| formula | system | theory | remark | result |
|---|---|---|---|---|
| In replacing P near the interface between pseudomorphic In$_{0.5}$Ga$_{0.5}$As and the InP(001) substrate | 5.2 Å into the InP from interface 1, at a site bonded to 4 In, Fermi level at the VBM of In0.5Ga0.5As, against tetragonal In and black P | HISS | one site in one model; not converged with the cell's size; a hybrid's energy for a metal is a doubtful reference; not checked against measurements | formation energy (charge +2) 3.03 eV |
| OH- and H-passivated Si(100)-2×1 (one of each per dimer, OH lining one side of the row and H the other) | Si atom (bonded to 2 Cl, and to O of the surface) of intact adsorbed SiCl2, adsorbate coverage of 0.85 per nm² | HSE06 ΔSCF on r2SCAN+rVV10 geometries | its lab check passed, but had no case like this; the surface is metastable, as it has a lower form; at best metastable, as a reacted form is lower | core-level Si 2p3/2 binding energy (from the vacuum level of the adsorbate-free surface, calibrated to one measured line) 106.44 eV; core-level Si 2p3/2 binding-energy shift (relative to the substrate's own line) 2.75 eV |